Within transition-state theory on rev-vdW-DF2//r2SCAN+rVV10, the reaction [C6H5N]H* + MoO2Cl2 → [C6H5N]MoO2Cl* + HCl at a full inhibitor layer of aniline (bound by aniline → C6H6N* + H*; 1.4 per nm²), less one molecule per cell, on dried a-SiO<sub>2</sub> with strained, exposed Si sites and 1.4 free OH/nm² (1.45 nm² slab cell, gas phase at 10 Pa) (remark: not checked against measurements; one patch of a glass that a learned potential made; the slab has a lower form; with estimated vibrations) is found to have a log10 of the net rate per site in s⁻¹, ignoring competing reactions (250 °C) of -7.4, a log10 of the net rate per site in s⁻¹, ignoring competing reactions (400 °C) of -5.8 and a log10 of the net rate per site in s⁻¹, ignoring competing reactions (550 °C) of -4.8.